Calculated properties

optB88-vdW//rev-vdW-DF2 predicts that N2 adsorbed on Ru(0001) precovered with 2.5 acac per nm² (1.59 nm² cell, acac: acetylacetonate) (remark: the same calculation in rev-vdW-DF2 missed its lab check on clean surfaces) has an E_ads (negative if bound) of -0.72 eV.